First-principles data

According to r2SCAN meta-GGA, ZnFe₄W [F4̄3m] has a site-resolved magnetic moment (W) of -0.94 Bohr magnetons, a site-resolved magnetic moment (Fe) of 2.33 Bohr magnetons and a site-resolved magnetic moment (Zn) of -0.07 Bohr magnetons.
According to r2SCAN+U, UIn₂NaI₆ [R3] has a site-resolved magnetic moment (U) of 2.86 Bohr magnetons.
At the r2SCAN+U+rVV10 level, Fe₂SrTlCl₈ [C2/m] shows a site-resolved magnetic moment (Fe) of 3.71 Bohr magnetons.
According to r2SCAN+U, VBaKF₆ [P3m1] has a site-resolved magnetic moment (V) of 1.53 Bohr magnetons.
At the r2SCAN meta-GGA level, Zn₈HfSc₃ [P3m1] shows a site-resolved magnetic moment (Hf) of 0.56 Bohr magnetons.
At the r2SCAN meta-GGA level, iron mercury thiocyanate [I4̄] shows a site-resolved magnetic moment (Fe) of 3.22 Bohr magnetons.
According to r2SCAN+U, UGa₃I₇ [Cm] has a site-resolved magnetic moment (U) of 2.12 Bohr magnetons.
According to r2SCAN meta-GGA, TiCr₂Ag₃Se₆ [C2/m] has a site-resolved magnetic moment (Cr) of 2.85 Bohr magnetons and a site-resolved magnetic moment (Ti) of -0.74 Bohr magnetons.